Relaxed structures from a DFT study of a free-standing 0.56 nm diameter [100] nanowire of TiAl (P4/mmm); indices of the four-atom cell, 6 atoms per repeat

They can include metastable forms, forms that only their symmetry keeps from distorting, and reference structures, such as a clean host or a free molecule. Many lattices were held, and may come from another functional.

A wire (3 Al and 3 Ti atoms), relaxed in PBEsol:
6
Lattice="3.9766 0 0 0 15.5 0 0 -7.75 13.4234" pbc="T F F"
Al 0 3.875 5.731
Al 1.988 1.836 5.878
Al 1.988 5.914 5.878
Ti 0 2.103 7.562
Ti 0 5.647 7.562
Ti 1.988 3.875 7.659

A wire (3 Al and 3 Ti atoms), relaxed in r2SCAN:
6
Lattice="3.9766 0 0 0 15.5 0 0 -7.75 13.4234" pbc="T F F"
Al 0 3.875 5.763
Al 1.988 1.85 5.858
Al 1.988 5.901 5.858
Ti 0 2.034 7.564
Ti 0 5.716 7.565
Ti 1.988 3.874 7.663

A wire (3 Al and 3 Ti atoms, spin-polarized), relaxed in r2SCAN:
6
Lattice="3.9766 0 0 0 15.5 0 0 -7.75 13.4234" pbc="T F F"
Al 1.988 1.853 5.837
Al 0 3.876 5.817
Al 1.988 5.899 5.84
Ti 1.988 3.875 7.545
Ti 0 1.939 7.613
Ti 0 5.808 7.617
